First-principles data

[r2SCAN] HfZrO4 [Pc], Mg on Hf's site next to a vacancy of O, on the O site with 2 Hf + 1 Zr neighbours at a mean 2.11 Å, net spin 0 μB at charge 0 and 1 μB at charge -1 (remark: such values missed their lab check): Franck–Condon energy EFC in final charge state 0, from the ground-state geometry of initial charge state -1 = 1.08 eV, Huang–Rhys factor for lattice relaxation after the charge-state change -1 → 0, evaluated in charge state 0 = 31, effective vibrational energy ħΩ of the charge 0 state along the 0/-1 configuration coordinate = 29 meV, Franck–Condon energy EFC in final charge state -1, from the ground-state geometry of initial charge state 0 = 0.96 eV, Huang–Rhys factor for lattice relaxation after the charge-state change 0 → -1, evaluated in charge state -1 = 27, effective vibrational energy ħΩ of the charge -1 state along the 0/-1 configuration coordinate = 28 meV
[r2SCAN] bixbyite In2O3 [Ia-3], N on O's site next to interstitial H, net spin 1 μB at charge +3 and 0 μB at charge +2, in a metastable form at charge +3 (remark: it has rearranged away from the named sites; one charge is never the lowest (negative U); the pair isn't bound at some charges; one charge would lose its carrier to a band; from an extrapolated curve; such values missed their lab check): Franck–Condon energy EFC in final charge state +3, from the ground-state geometry of initial charge state +2 = 0.96 eV
[HSE06] monoclinic Ga2O3, S_O-V_Ga complex, with the Ga site 4-coordinated by O (⟨d⟩ = 1.84 Å) and the O site 3-coordinated by Ga (⟨d⟩ = 1.91 Å), net spin moment 1 μ_B at q = -2, 0 μ_B at q = -3 (remark: one charge is never the lowest (negative U); such values missed their lab check): Franck–Condon energy EFC in final charge state -2, from the ground-state geometry of initial charge state -3 = 1.00 eV, Huang–Rhys factor for lattice relaxation after the charge-state change -3 → -2, evaluated in charge state -2 = 27, effective vibrational energy ħΩ of the charge -2 state along the -2/-3 configuration coordinate = 31 meV, Franck–Condon energy EFC in final charge state -3, from the ground-state geometry of initial charge state -2 = 1.00 eV, Huang–Rhys factor for lattice relaxation after the charge-state change -2 → -3, evaluated in charge state -3 = 27, effective vibrational energy ħΩ of the charge -3 state along the -2/-3 configuration coordinate = 30 meV
[DD-r2SCAN] 3C-SiC, Cu_Si center, spin-polarized, total moment 2 μB at charge state +1 and 3 μB at charge state 0 (remark: the spin is unsure; such values missed their lab check): Franck–Condon energy EFC in final charge state +1, from the ground-state geometry of initial charge state 0 = 0.19 eV, Huang–Rhys factor for lattice relaxation after the charge-state change 0 → +1, evaluated in charge state +1 = 2.7, effective vibrational energy ħΩ of the charge +1 state along the +1/0 configuration coordinate = 53 meV, Franck–Condon energy EFC in final charge state 0, from the ground-state geometry of initial charge state +1 = 0.20 eV, Huang–Rhys factor for lattice relaxation after the charge-state change +1 → 0, evaluated in charge state 0 = 2.8, effective vibrational energy ħΩ of the charge 0 state along the +1/0 configuration coordinate = 56 meV
[HISS] monoclinic ZrO2 [P2_1/c], La_Zr center, spin-polarized, total moment 1 μB at charge state 0 and 0 μB at charge state -1 (remark: the same atoms are lower as another defect; such values missed their lab check): Franck–Condon energy EFC in final charge state 0, from the ground-state geometry of initial charge state -1 = 1.32 eV, Huang–Rhys factor for lattice relaxation after the charge-state change -1 → 0, evaluated in charge state 0 = 33, effective vibrational energy ħΩ of the charge 0 state along the 0/-1 configuration coordinate = 35 meV, Franck–Condon energy EFC in final charge state -1, from the ground-state geometry of initial charge state 0 = 1.75 eV, Huang–Rhys factor for lattice relaxation after the charge-state change 0 → -1, evaluated in charge state -1 = 43, effective vibrational energy ħΩ of the charge -1 state along the 0/-1 configuration coordinate = 37 meV
[r2SCAN] o-HfO2 [Pca2_1], W_Hf center, spin-polarized, total moment 1 μB at charge state -3 and 0 μB at charge state -4 (remark: such values missed their lab check): Franck–Condon energy EFC in final charge state -3, from the ground-state geometry of initial charge state -4 = 1.12 eV, Huang–Rhys factor for lattice relaxation after the charge-state change -4 → -3, evaluated in charge state -3 = 52, effective vibrational energy ħΩ of the charge -3 state along the -3/-4 configuration coordinate = 17 meV, Franck–Condon energy EFC in final charge state -4, from the ground-state geometry of initial charge state -3 = 0.87 eV, Huang–Rhys factor for lattice relaxation after the charge-state change -3 → -4, evaluated in charge state -4 = 42, effective vibrational energy ħΩ of the charge -4 state along the -3/-4 configuration coordinate = 15 meV
[DD-r2SCAN] alpha-quartz SiO2 [P3_221], Ge_Si-Na_i complex, total magnetic moment 1 μB for q = 0 and 0 μB for q = -1, metastable configuration at q = 0 (remark: it has rearranged away from the named sites; one charge is never the lowest (negative U); such values missed their lab check): Franck–Condon energy EFC in final charge state 0, from the ground-state geometry of initial charge state -1 = 1.43 eV, Huang–Rhys factor for lattice relaxation after the charge-state change -1 → 0, evaluated in charge state 0 = 38, effective vibrational energy ħΩ of the charge 0 state along the 0/-1 configuration coordinate = 31 meV, Franck–Condon energy EFC in final charge state -1, from the ground-state geometry of initial charge state 0 = 1.53 eV, Huang–Rhys factor for lattice relaxation after the charge-state change 0 → -1, evaluated in charge state -1 = 40, effective vibrational energy ħΩ of the charge -1 state along the 0/-1 configuration coordinate = 32 meV
[DD-r2SCAN] rutile SnO2 [P4_2/mnm], C_O center, magnetic moment 0 μB in charge state +4 and 1 μB in charge state +3, metastable configuration in charge states +4 and +3 (remark: it has rearranged away from the named sites; one charge is never the lowest (negative U); the same atoms are lower as another defect; an unsure charge correction; such values missed their lab check): Franck–Condon energy EFC in final charge state +4, from the ground-state geometry of initial charge state +3 = 1.42 eV, Huang–Rhys factor for lattice relaxation after the charge-state change +3 → +4, evaluated in charge state +4 = 38, effective vibrational energy ħΩ of the charge +4 state along the +4/+3 configuration coordinate = 33 meV, effective vibrational energy ħΩ of the charge +3 state along the +4/+3 configuration coordinate = 32 meV, free-to-bound emission linewidth at 0 K (hole capture in charge state +3) = 0.57 eV